Computed values

Li6In5Al in P3m1, #156 by SevenNet-0 (machine-learned potential) => average volume per atom 19.8 Å^3/atom
Al6ScInN8 in R-3m, +2% biaxial strain in the (0001) plane by PBE => εzz (z normal to the (0001) plane) -0.502 %
Li3Ge in Fm-3m, #225 by PBE => DOS within ~0.2 eV of EF 0.334 states/eV per atom, Fermi velocity averaged over the Fermi surface 7.522 10⁵ m/s
Sc2GaAlO6 in P-6m2 by MACE-MPA-0 (machine-learned potential) => B0 176 GPa